Simulation summary

3C-SiC (space group F-43m), Mn incorporated on the Si sublattice, charge state +1, 2 unpaired electrons, free-carrier scattering neglected, defect concentration 1 × 10²⁰ cm⁻³ by r2SCAN + T-matrix and Boltzmann transport (remark: this method missed its lab check on dopants that give free carriers; leaves out scattering by the defect's spin or reorientation; may not be converged in the phonon mesh) => LTC at 300 K with the defect modelled solely by its mass difference ΔM 327 W/(m K)